Computed values

When a neutral H interstitial in Sc2TiMnSi2 in P-4m2 (24-atom cell, from the pure elements) is calculated with LDA (remark: doubtful: it includes the strain energy of another functional's geometry), the defect formation enthalpy ΔH<sub>f</sub> is -1.02 eV.
We ran MACE-MPA-0 (machine-learned potential) on Ge1 S2 Sc3 in P-3m1, No. 164 and found that its volume is 18.8 Å3/atom.
We ran LDA on the (1 0 0) surface of Ge1 Ti1 V1 in P4/nmm, No. 129 (10.6 Å thin film) and found that its electron work function is 4.17 eV.
When ordered In<sub>0.5</sub>Al<sub>0.5</sub>S in P-1, No. 2 is calculated with HSE06, the volume is 25.7 Å3/atom.
When ordered MoTe<sub>1.5</sub>S<sub>0.5</sub> in Cm, No. 8 is calculated with SG4 (remark: doubtful: it includes the strain energy of another functional's geometry), the mixing energy relative to MoS<sub>2</sub> and MoTe<sub>2</sub> in the R3m structure is 13.15 meV per atom.
We ran r2SCAN on the (1 0 1) surface of Fe4 Mn1 Ni5 in P4/m, No. 83 (8.9 Å thin film) and found that its magnetic moment per atom is 1.96 μB per atom.
We ran PBEsol on Ag2 K1 Rb1 Te2 in P-3m1, No. 164 and found that its elastic constant C<sub>13</sub> is 10.95 GPa, its elastic constant C<sub>33</sub> is 25.04 GPa, its elastic constant C<sub>44</sub> is 11.68 GPa, its Hill-averaged Poisson ratio is 0.256, its longitudinal wave speed c<sub>L</sub> in a polycrystal is 3.060 km s⁻¹ and its transverse wave speed c<sub>T</sub> in a polycrystalline solid is 1.753 km s⁻¹.
We ran r2SCAN on the (0 1 0) surface of Ca3 Ga4 Ni2 in C2/m, No. 12 (4.3 Å thin film) and found that its electron work function is 2.94 eV.
We ran r2SCAN on the (1 0 0) surface of Nb4 Ti1 in C2/m, No. 12 (13.4 Å thin film) and found that its nearest-neighbor distance averaged over all atoms is 2.756 Å, its vertical distance between the film's topmost and bottommost nuclei is 11.92 Å and its shortest interatomic distance is 2.725 Å.
When the (100) surface of Ga3Al2Sb5 in C2 (19.4 Å film) is calculated with HSE06, the ionization potential (IP) is 5.19 eV.
We ran optB88-vdW on W<sub>Zr</sub> (next to 4 Au, 4 In and 4 Zr) in Au2 In1 Zr3 in P4/mmm, No. 123 (1/12 substitution) and found that its D(E) averaged from about 0.4 eV below to about 0.4 eV above E<sub>F</sub> is 0.869 states/eV per atom.
When La3Pd3Ag3Al5Ga in P1 (middle pair) is calculated with r2SCAN, the minimum distance between the two gallium atoms is 4.544 Å.
When the (10-11) surface of Pd2 Pt3 Zn4 in P-3m1, No. 164 (10.1 Å thin film) is calculated with LDA, the D(E) averaged from about 0.2 eV below to about 0.2 eV above E<sub>F</sub> is 0.360 states/eV per atom.
When Ca4 La1 S1 Te7 Y3 in C2/m, No. 12 (middle dopant pair) is calculated with r²SCAN+SOC (remark: doubtful: it includes the strain energy of another functional's geometry), the binding energy E<sub>b</sub> of the defect pair (negative for attraction) is 0.225 eV.
We ran PBEsol+SOC on rutile SnO2 in P42/mnm and found that its computed maximum gap around the Fermi energy is 0.997 eV and its computed gap between the highest occupied and lowest unoccupied levels is 0.997 eV. Measurements on SnO2 (P42/mnm) find a band gap of 3.7 eV (rutile).
When the (10-10) surface of MgY4Zn2Al in R-3m (4.4 Å film) is calculated with HSEsol, the electron work function is 3.31 eV.
When N4 O2 Sc1 Ta2 Y1 in Cm, No. 8 is calculated with r²SCANh (remark: doubtful: it includes the strain energy of another functional's geometry), the mixing energy relative to YTaN<sub>2</sub>O and ScTaN<sub>2</sub>O in the Ima2 structure is 3.921 meV per atom.
When Co2 Cu1 Ru2 in Cm, No. 8 is calculated with PBEsol+DMFT, the computed band-gap energy is 0.00 eV.
When the (100) surface of CaMg2Cu4 in I4/mcm (7.7 Å film) is calculated with LDA (remark: doubtful), the D(E) averaged from about 0.2 eV below to about 0.2 eV above E<sub>F</sub> is 0.342 states/eV per atom.
When the (0 1 0) surface of Bi2 F1 In1 O4 in C2/m, No. 12 (3.4 Å thin film) is calculated with HSE06, the ionization potential (IP) is 7.24 eV.
We ran MACE-MPA-0 (machine-learned potential) on Al1 As2 B3 N1 P1 in Amm2, No. 38 and found that its G<sub>H</sub> is 60.68 GPa, its Young's modulus E in the Hill approximation is 158.0 GPa, its maximum zone-centre phonon frequency ω<sub>max</sub> of the modelled cell is 571.0 cm^-1, its mixing energy relative to B<sub>3</sub>AlNP<sub>3</sub> and B<sub>3</sub>AlNAs<sub>3</sub> in the Amm2 structure is 10.84 meV per atom, its Hill-averaged Poisson ratio is 0.302 and its longitudinal wave speed c<sub>L</sub> in a polycrystal is 7.214 km s⁻¹.
When Pb<sub>Al</sub> (site 2 of 2) in defect chalcopyrite ZnAl<sub>2</sub>Te<sub>4</sub> (1/10 substitution) is calculated with HSE06, the substitutional energy is 1.66 eV.
When Cl<sub>O</sub> (site 2 of 2) in 6H-BaFeO<sub>3</sub> in P6<sub>3</sub>/mmc, No. 194 (1/18 substitution) is calculated with PBEsol (remark: doubtful: the cell isn't fully relaxed), the D(E) averaged from about 0.4 eV below to about 0.4 eV above E<sub>F</sub> is 0.287 states/eV per atom, the spin polarization near the Fermi level is -82.43 %, the net μ<sub>spin</sub> per cell is 19 μ_B and the largest local magnetic moment (spin contribution) is 3.400 μ_B.
When Co<sub>W</sub> in hP12-WB<sub>2</sub> in P6<sub>3</sub>/mmc, No. 194 (1/16 substitution) is calculated with PBEsol, the D(E) averaged from about 0.4 eV below to about 0.4 eV above E<sub>F</sub> is 0.295 states/eV per atom.